{"compound": "bare, unpassivated NiSi(010) (space group No. 62, Pnma setting, b shortest)", "system": "Br atom (bonded to Si of the surface) of adsorbed atomic Br, coverage 0.89 per nm²", "method": "RPBE ΔSCF on r2SCAN+rVV10 geometries", "remark": "not checked against measurements; the thin slab distorts; the surface is metastable, as it has a lower form", "core-level Br 3d5/2 binding-energy shift (relative to Br bonded to H in gaseous HBr, after adding the adsorbate-free surface's work function) [eV]": -3.93}